Calculated properties

Crystal & Space group & System & Method & Remark & Result \\
\hline
gaseous SiMe2Et & - & name: ethyldimethylsilicon & r2SCAN-D4//ωB97X-D3(BJ) & this method's mean absolute error is over its lab check's limit & adiabatic electron affinity E$_{ea}$ 0.74 eV \\
wurtzite ZnO & P63mc & interstitial Ag & r2SCAN meta-GGA & - & closest silver–oxygen distance, charge state +1 2.12 Å \\
a-In–Ga–Zn–O with cation ratio In:Ga:Zn = 3:1:1 & - & In atom (bonded to 6 O; 3.55 Å from the defect) at interstitial H (charge -1; as H on metal; nearest metals In at 1.7 Å, In at 2.1 Å, In at 3.1 Å, In at 3.5 Å and Ga at 4.0 Å) & r2SCAN meta-GGA & not checked against measurements; a learned potential made the glass; usually not the lowest form at this charge; includes a lasting rearrangement of the glass; without the cell's charged background, about 0.2 eV higher per unit of positive charge; with the core hole its sign may differ & initial-state ΔBE(In 1s) vs. the In mean in the defect-free film 0.13 eV; change in the atom's initial-state In 1s binding energy on introducing the defect 0.05 eV \\
CeMg2Si2-type BaPd$_{2}$As$_{2}$ & - & r2SCAN-relaxed structure & LAK + Boltzmann transport with a constant mean free path & the same calculation in r2SCAN missed its lab check & apparent carrier density 1/(e·abs(⟨R$_{H}$⟩)) at 295 K 4.65 ×10²² cm⁻³; Hall mobility μ$_{H}$ at 295 K per nanometer of mean free path 0.592 cm² V⁻¹ s⁻¹ \\